A thin film exposing the (10-10) face of SrPt2CuSi2 (thickness ≈ 11 Å, indices referred to the ordered cell, Co substituted for the outermost Pt) was studied in HSE12 (remark: doubtful), where its spin polarization around the Fermi energy equals -15.32 %.
Within GGA-PBEsol, a neutral Br vacancy in K2OsBr6 [Fm-3m] (36-atom cell) is found to have a spin polarization around the Fermi energy of -55.71 %, a total magnetization of the cell of 7 μ_B and a maximum atom-resolved spin moment of 1.269 μ_B.
Within r²SCAN, O substituting for F in SrMoF6 [Fm-3m] (1 in 24) is found to have a spin polarization around the Fermi energy of 99.99 %, a total magnetization of the cell of 7 μ_B and a maximum atom-resolved spin moment of 1.263 μ_B.
UFe2P2 [I4/mmm, No. 139] was studied in r²SCAN (remark: doubtful), where its spin polarization around the Fermi energy equals -41.67 % and its maximum atom-resolved spin moment equals 2.147 μ_B.
W_In in Ni3Sn-type Ni3In (1 out of 6) was studied in r²SCAN, where its spin polarization around the Fermi energy equals -7.89 %, its total magnetization of the cell equals 0.784 μ_B and its maximum atom-resolved spin moment equals 0.114 μ_B.
Mg_Li in LiIrF6 [R-3, No. 148] (1 out of 4) was studied in MS0, where its spin polarization around the Fermi energy equals -94.33 %, its total magnetization of the cell equals 7 μ_B and its maximum atom-resolved spin moment equals 1.276 μ_B.
The (110) surface of Co2Ni2GeSi3 [Fmm2] (11.0 Å film) was studied in HISS (remark: doubtful), where its spin polarization around the Fermi energy equals 22.25 %.
Within GGA-PBEsol, YPt2Ni3 [P6/mmm, No. 191] (remark: doubtful) is found to have a spin polarization around the Fermi energy of -8.52 % and a maximum atom-resolved spin moment of 0.162 μ_B.
A neutral O vacancy (site 2 of 2) in TiBiAl2O6 [R3] (40-atom cell) was studied in r²SCAN+D3(BJ), where its spin polarization around the Fermi energy equals 98.46 %, its total magnetization of the cell equals 4 μ_B and its maximum atom-resolved spin moment equals 0.770 μ_B.
As substituting for Se (site 4 of 5) in Mo3VS3Se5 [P3m1] (1 in 15) was studied in HSE06+D3(BJ) (remark: doubtful: the cells may be in different spin or electronic states, so their differences needn't come from the stated change), where its spin polarization around the Fermi energy equals 28.22 % and its total magnetization of the cell equals 2.528 μ_B.
Within rVV10, Mo substituting for Zr in 1T-ZrTe2 [P-3m1] (1 in 9) is found to have a spin polarization around the Fermi energy of 10.55 %.
Within optPBE-vdW, Zn substituting for Pt in FePtPdNi5 [Amm2] (1 in 4) (remark: doubtful: the average over energy may be far from the value at the Fermi level itself, and can even change the other way) is found to have a spin polarization around the Fermi energy of -45.57 %.
Bi_Se in Ta2CrS5Se [Cm, No. 8] (1 out of 4) was studied in r²SCAN+D3(BJ) (remark: doubtful: the average over energy may be far from the value at the Fermi level itself, and can even change the other way), where its spin polarization around the Fermi energy equals -69.22 %.
YFe2BSi (1 0 0) [I4mm, No. 107] (5.6-Å-thick slab) was studied in r²SCAN (remark: doubtful), where its spin polarization around the Fermi energy equals 31.16 %.
Within rVV10, Mo_W (site 1 of 3) in TaW3Se7Te [P3m1, No. 156] (dopant: Mo, 8.33%) is found to have a spin polarization around the Fermi energy of -2.64 %, a total magnetization of the cell of 2.41 μ_B and a maximum atom-resolved spin moment of 0.269 μ_B.
Fe5Pt4Ni (1 1 0) [Pmmm, No. 47] (4.3-Å-thick slab) was studied in r²SCAN (remark: doubtful), where its spin polarization around the Fermi energy equals -65.55 %.